First-principles data

Compound  Space group  System  Theory  Remark  Net spin moment of the cell [μB]  Largest spin moment on one atom [μB]
chalcopyrite ZnGeP₂  -  niobium substitutional on germanium, 1 out of 8  DFT (r2SCAN)  -  1  0.568
orthorhombic LiFePO₄  Cmcm  neutral vacant iron site, simulation box of 28 atoms  DFT-PBEsol  -  14  3.844
tetragonal CsSrF₃  P4/mbm  neutral vacant fluorine site (2-fold site), simulation box of 30 atoms  DFT (r2SCAN)  -  1  0.029
Cd5HgS4Se2  P3m1  neutral Cd vacancy (site 4 of 5), 36-atom cell  r2SCAN+D4  doubtful: the moment doesn't fit the electron count, so bands are partly filled on this k-mesh  1.556  0.258